{"formula": "decomposition step of surface-bound cyclic C(CHCH2)CHCHCHCHCH to cyclic C(CHCH)CHCHCHCHCH plus adsorbed H on Ru(10-15)", "xc": "optB88-vdW//rev-vdW-DF2", "remark": "not checked against measurements", "energy of reaction with all species adsorbed separately [eV]": 0.00}
{"formula": "*Mo(CH3) → *Mo + *CH3 on Mo(110)", "xc": "optB88-vdW//rev-vdW-DF2", "remark": "this method puts whole depositions too far uphill", "energy of reaction with all species adsorbed separately [eV]": -0.43}